DFT results

Within r²SCAN, Sn₂Cu₂Mg₂Sr (R3̄m) is found to have a N(EF) with SOC of 0.23 per eV per atom.

La₂BC (C2/m) was studied in r2SCAN+rVV10, where its bulk modulus equals 39 GPa.